Calculated properties

Crystal  Case  Theory  Remark  Result
bare TiN(100)  reaction [C6H5N]H* + Mn(iPr-amd)2 → [C6H5N]Mn(iPr-amd)* + HiPr-amd (Mn(iPr-amd)2 = bis(N,N'-diisopropylacetamidinato)manganese) at a full inhibitor layer of aniline (bound by aniline → C6H6N* + ½ H2; 4.5 per nm²), less one molecule per cell,, 1.78 nm² cell  r²SCAN+rVV10  an unconfirmed saddle  Bader charge on the reacting H atom in the transition state 0.48 e; Bader charge on the reacting Mn atom in the transition state 1.38 e
clean (0001) facet of Ru  reaction imidazole → N2C3H3* + H* (by N-H scission), lateral cell area: 1.01 nm²  r²SCAN+rVV10  -  Bader charge on the reacting H atom in the transition state 0.13 e
amorphous-like RuO₂ layer on Ru(0001) with 3.8 surface OH per nm² (modelling Ru's native oxide)  reaction C2H3O2* + H2O → AcOH + OH* at a full inhibitor layer of acetic acid (bound by AcOH + OH* → C2H3O2* + H2O; 3.8 per nm²), lateral cell area: 1.57 nm²  r²SCAN+rVV10  its electronic state is in doubt; one patch of a glass that a learned potential made; other bonds change too  Bader charge on the reacting H atom in the transition state 0.65 e
amorphous HfO₂ with 6.7 OH/nm²  reaction O-H* + Hf(OiPr)4 → O-Hf(OiPr)3* + iPrOH (Hf(OiPr)4 = tetraisopropoxohafnium) at a full inhibitor layer of aniline (bound by aniline + OH* → C6H6N* + H2O; 4.2 per nm²), lateral cell area: 1.19 nm²  r²SCAN+rVV10  a surface atom is drawn up, over an unknown barrier; an unconfirmed saddle; one patch of a glass that a learned potential made  Bader charge on the reacting H atom in the transition state 0.64 e; Bader charge on the reacting Hf atom in the transition state 2.67 e
bare W(110)  reaction CHO2* + H2O → HCOOH + OH* at a full inhibitor layer of HCOOH (bound by HCOOH → CHO2* + ½ H2; 7.4 per nm²), 1.48 nm² cell  r²SCAN+rVV10  -  Bader charge on the reacting H atom in the transition state 0.65 e
a-WO₃ with 4.1 OH/nm² (W native oxide model)  reaction O-H* + HfCl4 → O-HfCl3* + HCl at a full inhibitor layer of 3-hexyne (bound by hexyne + H* → C6H11*; 2.7 per nm²), less one molecule per cell,, lateral cell area: 1.46 nm²  r²SCAN+rVV10  one patch of a glass that a learned potential made  Bader charge on the reacting H atom in the transition state 0.37 e; Bader charge on the reacting Hf atom in the transition state 2.54 e; Bader charge on the reacting Cl atom in the transition state -0.35 e
bare WC(0001), W-terminated  reaction [C6H5N]H* + Hf(NMe2)4 → [C6H5N]Hf(NMe2)3* + HNMe2 (Hf(NMe2)4 = tetrakis(dimethylamido)hafnium) at a full inhibitor layer of aniline (bound by aniline → C6H6N* + ½ H2; 3.4 per nm²), lateral cell area: 0.88 nm²  r²SCAN+rVV10  the layer has a lower form  Bader charge on the reacting H atom in the transition state 0.47 e; Bader charge on the reacting Hf atom in the transition state 2.46 e